Simulation summary

the reaction Ru(C2H5)Cp(CO)* → RuCp(CO)* + C2H5* on Ru(10-15); harmonic transition-state theory on RPBE//rev-vdW-DF2 (remark: the barrier may be far too high, as the path may not begin at the reactant's lowest pose); log10 of the forward rate constant in s⁻¹ at 200 °C: 7.6; log10 of the forward rate constant in s⁻¹ at 300 °C: 8.7; log10 of the forward rate constant in s⁻¹ at 400 °C: 9.4; lg(k_rev/s⁻¹) at 300 °C, site-normalised, unit coverages: 1.7
gas-phase dissociation SiMe2(SiMe3)⁺ → SiMe(SiMe3)⁺ + CH3; ωB97M-V//ωB97X-D3(BJ) (remark: not checked against measurements); energy of dissociation at 0 K: 3.88 eV
vacuum-separated HfO₂ (001) slab containing 6 cation planes and constructed from the non-centrosymmetric orthorhombic structure (space group Pca2_1), polar axis c, with 3 H2O taken up on each face and 1 × (H⁺ taken off on the positive face and H⁺ added on the negative face) per 26 Å² cell; HSE06 on r2SCAN+rVV10 geometries (remark: not checked against measurements; some molecules are loosely bound and turn easily; sensitive to the arrangement of H); ΔE_vac (P+ surface minus P− surface): 1.24 eV
amorphous indium-zinc oxide (1:3 In:Zn), O atom (of those within 4 Å) whose 1s level changes most at an O vacancy (charge +2); r2SCAN with a full core hole (remark: such values missed their lab check; a learned potential made the glass; some sites include a lasting rearrangement of the glass); O K-edge onset (σ = 0.25 Mb, 1 eV broadening, calibrated to expt. ZnO peak, avg. of 16 sites): 531.48 eV; O K-edge onset (σ = 0.25 Mb, 1 eV broadening, calibrated to expt. ZnO peak, min. of 16 sites): 530.90 eV; maximum O K-edge absorption onset over 16 sites (cross-section threshold 0.25 Mb, 1 eV broadening, calibrated to the measured ZnO peak): 531.87 eV; SD (1σ) of the O K-edge XANES onset energy over 16 sites: 0.27 eV; mean E_onset at the O K edge (4 sites bonded to 2 In + 2 Zn, threshold 0.25 Mb, broadening 1 eV, calibrated to expt. ZnO peak): 531.48 eV; mean E_onset at the O K edge (6 sites bonded to 1 In + 3 Zn, threshold 0.25 Mb, broadening 1 eV, calibrated to expt. ZnO peak): 531.67 eV